Computed values

r2SCAN meta-GGA run on ferroelectric orthorhombic HfO2, La substituting for Hf complexed with Mg substituting for Hf (LaHf–MgHf), energetically preferred configuration in each charge state (remark: the pair may not be bound; not checked against measurements) finished: defect relaxation volume in charge state -3 at E_F = E_VBM = 16.4 Å^3, defect relaxation volume in charge state -3 at E_F = E_CBM = 11.0 Å^3, sensitivity of the defect formation energy to biaxial tensile strain in the (001) plane, charge state -3, electron chemical potential at the VBM = -279 meV/%, strain derivative of the defect formation energy under uniaxial tension along [100], charge state -3, Fermi level at the VBM = -11 meV/%
r2SCAN on HSE06 geometries run on Al1 N1, Ga substituting for Al complexed with Zn substituting for Al (GaAl–ZnAl), charge 0, spin 1/2, about Cs symmetry, nucleus: Al with 4 N at 1.87 to 1.90 Å, 1.9 Å from the atom with the most spin (remark: the isotropic part lacks core polarization) finished: isotropic hyperfine parameter a for ²⁷Al = -20.7 MHz, ²⁷Al anisotropic hyperfine constant b (A∥ = a + 2b) = 0.57 MHz
LAK ΔSCF on r2SCAN geometries run on non-crystalline In–Ga–Zn oxide with [In]:[Ga]:[Zn] = 3:2:1, O atom (neighbours Ga at 1.95 Å (which has 4 O), Zn at 2.09 Å (5 O), In at 2.20 Å (5 O), In at 2.23 Å (6 O); 2.53 Å from the defect) at an O vacancy holding one H (charge +1; as H on metal; the missing O was bonded to 1 In, 1 Ga and 1 Zn; nearest metals Ga at 1.8 Å, In at 2.1 Å, Zn at 2.3 Å, Ga at 3.1 Å and In at 3.7 Å) (remark: not checked against measurements; a learned potential made the glass; without the cell's charged background, about 0.2 eV higher per unit of positive charge) finished: O 1s binding energy relative to the average for oxygen in the defect-free film = 0.25 eV
HSE06 hybrid DFT run on oxygen interstitial (O_i) in amorphous In2O3, at a site where it rests at charge 0 as a peroxide ion, with O bonded to In at 2.20 Å, In at 2.49 Å, In at 2.58 Å, In at 2.65 Å, and O bonded to In at 2.21 Å, In at 2.27 Å, In at 2.31 Å, Fermi level at the conduction band minimum, against ½O2 (remark: a learned potential made the glass; not checked against measurements, and a related check on crystals missed; a single hole may be bound too weakly; one site in one model; a lower form of another sort isn't counted) finished: formation energy in charge state -1 = 0.99 eV
DD-PBE0 on HSE06 geometries run on baddeleyite (ZrO2), La substituting for Zr complexed with a H interstitial (La_Zr–H_i), charge -1, spin 1/2, about C1 symmetry, nucleus: Zr with 7 O at 2.14 to 2.23 Å and 1 H at 2.37 Å, with the most spin (remark: not checked against measurements; this charge is never the stable one) finished: quadrupolar coupling constant of ⁹¹Zr = -21.2 MHz
r2SCAN ΔSCF on r2SCAN+rVV10 geometries run on a-InGaZnO4 with OH coverage of 6.9 nm⁻², N atom (in C4H13N2OSn; bonded to 2 C and Sn) of the adsorbed product of the step O-Sn(NMe2)3* + H2O → O-Sn(NMe2)2(OH)* + HNMe2 (earlier: Sn(NMe2)4 binds at O-H and loses NMe2 as HNMe2), at a coverage of 0.86/nm² (remark: its lab check passed, but had no case like this; one small patch, and a learned potential made the glass; the surface is metastable, as it has a lower form; the product may have lower forms) finished: N 1s core ionization energy (relative to the vacuum level of the surface with no adsorbate, calibrated using one experimental peak) = 402.04 eV
optB88-vdW//rev-vdW-DF2 run on reaction cyclo[C(CH)CHCHCHCH]* → CHCHCHCHCCH* on Hf/N-terminated HfN(100) (remark: not checked against measurements) finished: surface reaction energy ΔE, each adsorbate in its own cell = 0.68 eV
PBEsol on HSE06 geometries run on rutile GeO2, As substituting for Ge complexed with N substituting for O (AsGe–NO), charge +1, spin 1/2, about Cs symmetry, nucleus: As with 5 O at 1.81 to 1.86 Å and 1 N at 1.88 Å, part of the defect, 1.88 Å from the atom with the most spin finished: ⁷⁵As nuclear quadrupole coupling constant = -62.3 MHz, spin density integrated over the atom's Voronoi cell = -0.006 electrons
DD-r2SCAN run on BN (F-43m), vanadium (V, which isn't a vacancy) on B's site, net spin 0 μB at charge +2 and 1 μB at charge +1 (remark: such values missed their lab check) finished: 0 K emission peak width (FWHM) for capture of a CBM electron by the +2 charge state = 0.64 eV
ωB97M-V/C-PCM//B3LYP-D4 run on aqueous etching of the Si-C bond of Si(OH)2F-CH2SiH3, a cluster model of SiC or SiCO, by a pair of HF molecules, reactants plus 3 explicit H2O, preformed etchant complex conc. 1 M, associative mechanism (remark: this method missed its lab check; the change with temperature is unreliable; B3LYP-D4 and ωB97M-V disagree, so the saddle may be misplaced) finished: log10(k_Eyring/s⁻¹) per bond at 80 °C with 1 mol/L pre-associated etchant = -10.0
HSE06 hybrid DFT run on beta-Ga2O3, vanadium substituting for Ga, charge +1, spin 1/2, on the Ga site with 6 O at a mean 2.00 Å, about Cs symmetry, nucleus: Ga with 6 O at 1.93 to 2.08 Å, 3.07 Å from the atom with the most spin, mean of 2 alike (remark: the isotropic part lacks core polarization) finished: smallest-magnitude principal value of the ⁶⁹Ga hyperfine tensor = 75.1 MHz, intermediate-magnitude principal value of the ⁶⁹Ga hyperfine tensor = 75.3 MHz, ⁶⁹Ga principal hyperfine coupling constant (largest in magnitude) = 81.8 MHz
binary-encounter-Bethe (BEB) theory on G0W0 levels//ωB97X-D3(BJ) run on gaseous WSF2, name: difluorosulfidotungsten (remark: not checked against measurements) finished: electron-impact total ionization cross section (TICS) at 10 eV = 0.268 Å², electron-impact total ionization cross section (TICS) at 12 eV = 0.812 Å², electron-impact total ionization cross section (TICS) at 15 eV = 2.17 Å², electron-impact total ionization cross section (TICS) at 20 eV = 4.40 Å², electron-impact total ionization cross section (TICS) at 30 eV = 7.65 Å², electron-impact total ionization cross section (TICS) at 50 eV = 10.2 Å²
HSE06 on r2SCAN geometries run on amorphous In-Zn mixed oxide with a molar In-to-Zn ratio of 5:1, O atom (bonded to 3 In; 3.42 Å from the defect) at interstitial H (charge +1; as a hydroxyl; nearest metals In at 2.6 Å, In at 2.7 Å, In at 2.8 Å, In at 2.9 Å and In at 3.1 Å) (remark: such values missed their lab check; a learned potential made the glass) finished: ¹⁷O QCC (C_Q) = 6.39 MHz
PBE0-D3(BJ) on r2SCAN+rVV10 geometries run on non-crystalline LaAlO3, reaction La-O + HBr → La-Br + H-O of one molecule with one La-O bond, at one representative 2.36 Å La–O bond, attacked La coordinated by 8 O, leaving O by 4 La at 106°, 106° and 112° to that bond (remark: a learned potential made the glass) finished: calculated gamma-point energy gap of the simulation cell before exposure to the molecule = 5.87 eV
r2SCAN+rVV10 run on initially bare Si0.5Ge0.5(100), with buckled dimers (p(2×2)), after adsorbing 0.8 O per nm², 1.23 nm² cell (remark: a rebuilt layer, which a real surface needn't reach; one random arrangement of the alloy) finished: no. of broken back bonds (whole cell) = 1
G0W0@ωB97X-D3(BJ)//ωB97X-D3(BJ) run on gaseous Mn(iPr-amd), name: (N,N'-diisopropylacetamidinato)manganese (remark: not checked against measurements) finished: vertical ionization energy from occupied level 13 (counted from the HOMO, degenerate levels as one) = 12.2 eV, vertical ionization energy from occupied level 14 (counted from the HOMO, degenerate levels as one) = 12.4 eV, vertical ionization energy from occupied level 15 (counted from the HOMO, degenerate levels as one) = 12.5 eV, vertical ionization energy from occupied level 16 (counted from the HOMO, degenerate levels as one) = 12.5 eV, vertical ionization energy from occupied level 17 (counted from the HOMO, degenerate levels as one) = 12.8 eV, vertical ionization energy from occupied level 18 (counted from the HOMO, degenerate levels as one) = 12.8 eV